Computed values

## V_O near the SiO2/4H-SiC(11-20) interface, 1.7 Å into the amorphous SiO2 from interface 2, at a site bonded to 2 Si
HSE06 hybrid DFT results
remark: one site in one model; one charge is only metastable; this method missed its lab check
vertical transition level for charge -1 to 0 above the VBM of 4H-SiC: 2.66 eV
reorganisation energy released in charge state 0 after vertical charge transition from -1: 0.80 eV
mass-weighted structural difference between the equilibrium geometries in charge states 0 and -1: 1.9 amu^½ Å